| compound | symmetry | theory | net magnetic moment [μB per atom] |
|---|---|---|---|
| YVO4 | I41/amd | r2SCAN | 0.0 |
| ordered Cd0.875Zn0.125Te | F-43m | r2SCAN+rVV10 | 0.0 |